Sr2ScSbO6 (P2_1/c, monoclinic), (010)-oriented surface, 8.5 Å thick / HSE / ionization potential 6.96 eV
TaV3Te8 (P-6m2, hexagonal), Sb at the Te position (Sb_{Te}) (site 4 of 4), substitution level 1/24 / rVV10 (remark: doubtful) / total spin moment m_s of the cell 9.014 μB
Ag3GaBi3S8 (R-3m, rhombohedral) / HSE12s / near-Fermi-level density of states (DOS, window half-width ≈ 0.4 eV) 0.225 states/eV per atom
GaAlN2 (Pca21), (100) surface, 13.6 Å film / DFT-LDA / calculated minimum direct energy gap 2.323 eV
Li14Cu2O9 (P-3) / r²SCAN / spin polarisation near the Fermi level -91.70 % / maximum local spin moment 0.600 μB
HfZrSn6S16 (Cm, monoclinic) / PET-MAD-S 1.6+D3(BJ) (machine-learned potential) / K_0 37 GPa
SrZnAsF (P4/nmm, tetragonal), (100)-oriented surface, 8.1 Å thick / HSE / electron affinity (EA) 2.31 eV
CsGaP (Immm, orthorhombic), Si at the P position (Si_{P}), substitution level 1/10 / HSE (remark: doubtful: it includes the strain energy of another functional's geometry) / substitution energy 2.03 eV
ScPt2Zn2Ga2 (R-3m), (0001) surface, 6.9 Å film / r²SCAN / work function 4.21 eV
orthorhombic MgSiN2 (Pna2_1, orthorhombic), Mn at the Mg position (Mn_{Mg}), substitution level 1/8 / HSE / substitution energy 1.13 eV
ordered Hf1.75Ti1.25N4 (Pm, monoclinic) / PET-OMAD-S+D3(BJ) (machine-learned potential) / volume per atom 10.7 Å^3/atom
Co3Si, thin (100)-oriented layer, around 8 Å in thickness / HSE12s / calculated bandgap 0.00 eV
SnGeZrF8 (Cm) / SevenNet-0 (machine-learned potential) (remark: doubtful: it includes the strain energy of another functional's geometry) / heat of formation -2.84 eV/atom
Sr3ScCrO6 (R-3c, rhombohedral), Ba at the Sr position (Ba_{Sr}), 8.33% Ba substitution / PBEsol+DMFT (remark: not the ground state) / largest local d moment surviving at long times in the paramagnet 2.884 μB / maximum short-time (τ = 0) d-shell moment 3.039 μB
TaMo10 (C2/m, monoclinic), (100)-oriented surface, 16.8 Å thick / vdW-DF-C09 (remark: doubtful: the cell may not be fully relaxed) / work function 3.43 eV
RaBe2P2 (I4/mmm, tetragonal), (100)-oriented surface, 9.4 Å thick / BEEF-vdW / ionization potential 4.12 eV
Al2AsSb (P3m1) / vdW-DF3-opt1 / orientationally averaged effective hole mass (harmonic average) 0.235 m0
Ti2Al5 (I4/mmm, tetragonal), neutral interstitial Al (Al_{i}), supercell of 35 atoms / r²SCAN / maximum host-atom displacement 1.012 Å
CaCu2S2 (P-3m1), (11-20) surface, 3.8 Å film / r2SCAN+D4 / γ_surf 0.73 J m-2
half-Heusler TiNiGe (F-43m, cubic), (110)-oriented surface, 11.9 Å thick / HSE / electron affinity (EA) 3.78 eV
MgYNi2Ga2 (P-3m1, trigonal) / r²SCAN / volume per atom 16.5 Å^3/atom
Ag6InSb (Pmm2, orthorhombic), neutral Ag-on-In antisite defect (Ag_{In}), 32-atom simulation cell, with respect to the elemental phases / HSE (remark: doubtful: it includes the strain energy of another functional's geometry) / defect formation enthalpy ΔH_f 0.32 eV
ordered Bi2S0.5Te2.5 (P1, triclinic), Sb at the Te position (Sb_{Te}) (site 5 of 5), substitution level 1/15 / r2SCAN+D3(BJ)-ATM / substitution energy 1.10 eV
Ag2SiO3 (Pmmn) / GGA-PBEsol / K_0 116 GPa
Au8Cu7Mo (Cmmm), far pair / GAM (remark: doubtful: it includes the strain energy of another functional's geometry) / pair interaction energy (negative = attractive) -0.153 eV
Ca2Au2Cu (Immm, orthorhombic) / GGA-PBEsol / calculated bandgap 0.00 eV
La2Ir6Zn (P-3m1, trigonal) / HSE / near-Fermi-level density of states (DOS, window half-width ≈ 0.4 eV) 0.433 states/eV per atom
CuAgAl2S2Te2 (P1, triclinic) / GAM / K_0 44 GPa
Pt4Bi3SbSe4 (Cm, monoclinic) / GGA-PBEsol (remark: doubtful: the average over energy may be far from the value at the Fermi level itself, and can even change the other way) / near-Fermi-level density of states (DOS, window half-width ≈ 0.4 eV) 0.426 states/eV per atom
La2Pd6Zn (P-3m1, trigonal) / r2SCAN+SOC / heat of formation -0.80 eV/atom
TiCu2 (Cmcm, orthorhombic), (010)-oriented surface, 6.8 Å thick / DFT-LDA / near-Fermi-level density of states (DOS, window half-width ≈ 0.4 eV) 0.769 states/eV per atom
CsRbVF2Br4 (I-4m2, tetragonal) / GGA-PBEsol / maximum local spin moment 0.929 μB / excess enthalpy over a mechanical mixture of I4/mmm Rb2VF2Br4 and I4/mmm Cs2VF2Br4 3.033 meV atom⁻¹